Computed values

At the ωB97M-V//PBE0-D3(BJ) level, the gas-phase reaction WBr4 + SiH4 → WHBr3 + SiH3Br (remark: not checked against measurements) shows a reaction enthalpy at 298 K of 28.8 kJ/mol, a Gibbs energy of reaction at 298 K and 1 bar of 18 kJ/mol, a Gibbs energy of reaction at 500 K and 1 bar of 9 kJ/mol and a Gibbs energy of reaction at 700 K and 1 bar of 0.0 kJ/mol. According to HSE06 on r2SCAN geometries, an In atom (bonded to 5 O at 2.07 to 2.27 Å) in amorphous InGaZnO4 quenched at 3 K/ps (defect-free, quenched sample 1) (remark: such values missed their lab check, which had only other elements; a learned potential made the glass) has a quadrupole coupling C_Q of ¹¹⁵In of 102 MHz. According to DFT-LDA, calcium-doped Hf0.5Zr0.5O2 in the polar Pca2_1 phase, Ca on 3.12% of cation sites with compensating V_O on 1.56% of O sites ((001) film at +3% biaxial strain, one quasi-random Zr16Hf15CaO63 cell, single domain, axis 1 the long one and 3 along the polarization as counted from fluorite) (remark: not checked against measurements) has an elastic constant C44 of 79 GPa, an elastic constant C55 of 64 GPa and an elastic constant C66 of 94 GPa. According to PBE0-D3(BJ)//ωB97X-D3(BJ), the gas-phase DEA reaction MnI2 + e⁻ → MnI + I⁻ (remark: not checked against measurements) has a thermochemical threshold energy at 0 K of 0.28 eV.